Calculated properties

compound, system, theory, remark, result
"substrate-free ZrO2 film with a thickness of 6 cation layers, cut parallel to the (100) plane of the polar Pca21 crystal", "P ∥ c, 3 H2O(ads) per face, 26 Å² cell", r2SCAN on r2SCAN+rVV10 geometries, the same calculation in r2SCAN+rVV10 missed its lab check, "surface energy (mean of both faces, relative to the crystal and free H2O at 0 K) -0.51 J/m²; energy change from the bare film (per H2O taken up, negative if favorable) -1.076 eV"
a free-standing (010) film of 6 cation layers cut from polar orthorhombic (Pca21) HfO2, "polar axis c, 1×2 cell, bare", HSE06 on r2SCAN+rVV10 geometries, not checked against measurements, surface energy (mean of both faces) 1.93 J/m²; energy relative to the bulk monoclinic (P21/c) phase 600.2 meV per cation; energy of the crystal that it was cut from relative to the bulk monoclinic (P21/c) phase 72.4 meV per cation; magnitude of the difference between its faces' vacuum levels 0.00 eV